C17H11Cl2N3O [P-1] by DFT-r2SCAN → r2SCAN gap without the coupling 2.42 eV